First-principles data

Q: What does HSE06 give for Ca on Al's site next to Si on Al's site in wurtzite AlN in P63mc (charge +1, spin 1/2, about C1 symmetry, nucleus: Al with 4 N at 1.86 to 1.94 Å, 1.94 Å from the atom with the most spin) (remark: the isotropic part lacks core polarization)?
A: The aluminum-27 A-tensor principal value closest to zero is -19.7 MHz, the aluminum-27 A-tensor principal value ranked second by magnitude is -22.1 MHz and the ²⁷Al principal hyperfine constant A_ii (largest in magnitude) is -23.0 MHz.

Task: estimate the HSE06 result for interstitial Pt in α-Al2O3 in R-3c (charge -1, spin 1/2, about C1 symmetry, nucleus: Al with 5 O at 1.79 to 2.07 Å, 2.31 Å from the atom with the most spin) (remark: this charge is never the stable one; the isotropic part lacks core polarization).
Answer: aluminum-27 A-tensor principal value closest to zero 107 MHz, aluminum-27 A-tensor principal value ranked second by magnitude 107 MHz and ²⁷Al principal hyperfine constant A_ii (largest in magnitude) 125 MHz